MgBrAt (C2/m) was studied in r²SCAN+D4+SOC, where its me* equals 0.22 mₑ.
Al5GaN5P (R3) was studied in GGA-PBEsol, where its me* equals 0.25 mₑ.
Within HSE06, Rb3K2LiBi2 (R-3m) is found to have a me* of 0.11 mₑ.
AcBr2I (Cmcm) was studied in GGA-PBEsol, where its me* equals 0.56 mₑ.
Within rev-vdW-DF2, Mg3Sn5O8 (Cmm2) is found to have a me* of 0.63 mₑ.
LiBa2AgP2 (P-6m2) was studied in r²SCAN, where its me* equals 0.45 mₑ.
Mg8N4H3F (R-3m) was studied in r²SCAN, where its me* equals 0.43 mₑ.
TlHfS2F (P21/m) was studied in r²SCAN+SOC (remark: doubtful), where its me* equals 0.81 mₑ.
CuAl2PSe2 (F222) was studied in optB88-vdW, where its me* equals 0.22 mₑ.
Within rVV10, a nanosheet of Ag2CdP2S6 (C2/c) (1L nanosheet) is found to have a me* of 0.20 mₑ.
Within LAK, Pb2Cd2SnSe5 (R-3m) is found to have a me* of 0.20 mₑ.
ordered In0.2Ga0.8As0.4Sb0.6 (I-4m2) was studied in HSE06, where its me* equals 0.03 mₑ.
Within r²SCAN, CaY2O4 (Cmcm) is found to have a me* of 0.80 mₑ.
Within rev-vdW-DF2, As2OSeS (C2/m) is found to have a me* of 0.32 mₑ.
Within r²SCAN, Na2Pb2S3 (C2/m) is found to have a me* of 0.48 mₑ.
A nanosheet of AgGaP2S6 (C2) (1L nanosheet) was studied in rVV10, where its me* equals 0.39 mₑ.